Calculated properties

InK<sub>2</sub>LiP<sub>2</sub> (Ibam) by r2SCAN+rVV10 -> field gradient Vzz (K) -0.65 ×10²¹ V/m², field gradient's asymmetry (K) 0.87, quadrupole coupling size (K) 0.942 MHz, highest NQR line (K) 0.528 MHz, field gradient Vzz (Li) -0.08 ×10²¹ V/m², field gradient's asymmetry (Li) 0.83
GaLa<sub>2</sub>Zn<sub>2</sub> (C2/m) by DFT (r2SCAN) -> width of hyperbolic range 0.00 eV, mean interband ε2 from 800 to 2500 nm 41
CeCs<sub>2</sub>Li<sub>2</sub>O<sub>4</sub> (C2/m) by DFT (r2SCAN) -> mean Bader charge (Cs) 0.79 e, mean Bader charge (Li) 0.88 e, mean Bader charge (Ce) 2.26 e, mean Bader charge (O) -1.40 e
Li2UZrO6 (R3) by DFT (r2SCAN) -> electrons per atom (filled shells, U 6d) 1.7, band centre from the valence band top (filled shells, U 6d) -3.20 eV, electrons per atom (filled shells, U 5f) 2.4, band centre from the valence band top (filled shells, U 5f) -1.79 eV, electrons per atom (filled shells, Zr 4d) 1.7, band centre from the valence band top (filled shells, Zr 4d) -2.91 eV
Co<sub>5</sub>Fe<sub>3</sub> (Im-3m) by DFT (r2SCAN) -> absorption of a small sphere in water (400 to 700 nm) 14 μm²/μm³, absorption of a small sphere in water (700 to 1350 nm) 6.4 μm²/μm³
Mg3Ir4Ga4 (Immm) by DFT (r2SCAN) -> colour CIELAB (L*) 80, colour CIELAB (a*) -1, colour CIELAB (b*) 2, colour CIELAB (C*) 2
SrCaAs2 (P-62m) by r2SCAN+rVV10 -> shear modulus 27.5 GPa, Young's modulus 69.1 GPa, Poisson ratio 0.26, density 4.06 g/cm³, hydrostatic bulk modulus 47.3 GPa, universal anisotropy index 0.09
CoFe<sub>2</sub>Ga (P4/mmm) by DFT (r2SCAN) -> site moments (Fe) 2.78 μB, site moments (Co) 1.76 μB, site moments (Ga) -0.14 μB
Ru<sub>2</sub>Sc<sub>3</sub>Sn (P4/mmm) by DFT (r2SCAN) -> bulk modulus 120 GPa
Ir<sub>2</sub>LaMg<sub>3</sub>PtY<sub>2</sub> (Amm2) by DFT (r2SCAN) -> interband ε2 (3 eV) 13, interband ε2 (5 eV) 6.4
Ag<sub>2</sub>Al<sub>2</sub>In (P4/mbm) by DFT (r2SCAN) -> formation energy 0.1 eV/atom
V3Cr4Mn (P4/mmm) by DFT (r2SCAN) -> magnetisation 0.15 T, spin polarisation at Fermi level -71 %
Ag<sub>3</sub>F<sub>8</sub>Li<sub>3</sub>Zn (R-3m) by DFT (r2SCAN) -> distance to the next valence band 0.00 eV
C9H14O4S (P-1) by r2SCAN+rVV10 -> elastic constant (C11) 22.1 GPa, elastic constant (C12) 6.3 GPa, elastic constant (C13) 11.0 GPa, elastic constant (C22) 19.4 GPa, elastic constant (C23) 12.9 GPa, elastic constant (C33) 21.9 GPa
CaLaNO (Pmma) by DFT (r2SCAN) -> electron density of states mass 1.1 m_e, effective density of conduction states at 300 K 3e+19 per cm³, distance to the next conduction band 0.45 eV, hole mass 2.4 m_e, hole density of states mass 3.2 m_e, effective density of valence states at 300 K 1.5e+20 per cm³
C13H13ClN2O3 (P21) by r2SCAN+rVV10 -> distance to the next valence band 0.05 eV